Computed values

MACE-MPA-0 (machine-learned potential) gives a neutral As vacancy in La$_{2}$Co$_{2}$AlAs in P4mm, no. 99 (24-atom supercell, elemental reference states) a formation energy of 3.52 eV.

DFT-PBEsol gives neutral O in an interstitial position (O_i) in Nb2WCN2 in P3m1, #156 (24-atom simulation cell, with respect to the elemental phases) a formation energy of 3.58 eV.

DFT-PBEsol predicts that a neutral O interstitial in Ga2InN3 in P-3m1 (24-atom cell, from the pure elements) has a formation energy of 1.05 eV.

DFT-PBE predicts that neutral S on the Se site in Zn$_{3}$S$_{2}$Se in R3m, no. 160 (24-atom supercell, elemental reference states) (remark: doubtful: it includes the strain energy of another functional's geometry) has a formation energy of -0.49 eV.

DFT-PBEsol gives a neutral Al-on-Si antisite in SrAlSi in P-6m2 (24-atom cell, from the pure elements) a formation energy of 0.69 eV.

PET-OMAD-S (machine-learned potential) gives a neutral Y vacancy in YCI in C2/m, no. 12 (24-atom supercell, elemental reference states) (remark: doubtful: it includes the strain energy of another functional's geometry) a formation energy of 4.53 eV.

r2SCAN+rVV10 predicts that neutral Nb on the Hf site (site 1 of 3) in Hf$_{3}$NbS$_{8}$ in P2/m, no. 10 (24-atom supercell, elemental reference states) (remark: doubtful: it includes the strain energy of another functional's geometry) has a formation energy of 2.13 eV.

SevenNet-0+D3(BJ) (machine-learned potential) gives a neutral Zn vacancy (site 1 of 4) in MgCdZn4O6 in P3m1 (36-atom cell, from the pure elements) a formation energy of 5.47 eV.

optB88-vdW predicts that a neutral Na vacancy (site 2 of 2) in β-disodium disulfide in P6$_{3}$/mmc, no. 194 (Na-rich chemical potentials, 32 atoms per supercell, biaxial ε$_{∥}$ = +1% in (0001)) (remark: doubtful: it includes the strain energy of another functional's geometry) has a formation energy of 2.54 eV.

DFT-PBEsol gives a neutral P interstitial in In4GaP3As2 in Cm (30-atom cell, from the pure elements) a formation energy of 2.68 eV.

DFT-PBEsol predicts that a neutral Zn vacancy (site 3 of 4) in ordered Mg$_{0.2}$Zn$_{0.8}$Te in Cm, no. 8 (30-atom supercell, elemental reference states) (remark: doubtful) has a formation energy of 2.31 eV.

revPBE gives a neutral O interstitial in rutile-type ZrO2 in P42/mnm (24-atom cell, Zr-rich) (remark: doubtful: it includes the strain energy of another functional's geometry) a formation energy of 6.57 eV.

DFT (LDA) gives a neutral Li interstitial in inverse perovskite barium lithium fluoride (40-atom supercell, elemental reference states) (remark: doubtful: it includes the strain energy of another functional's geometry) a formation energy of 3.27 eV.

DFT-r2SCAN gives a neutral Nb vacancy in Na2TaNbO6 in R3 (40-atom cell, from the pure elements) a formation energy of 17.84 eV.

PET-OMat-S (machine-learned potential) gives a neutral As vacancy in Al3As2Sb in Cm (30-atom cell, from the pure elements) a formation energy of 3.69 eV.

vdW-DF-cx gives neutral Nb on the W site in NbWS$_{4}$ in P$\bar{6}$m2, no. 187 (24-atom supercell, elemental reference states) (remark: doubtful: it includes the strain energy of another functional's geometry) a formation energy of -0.76 eV.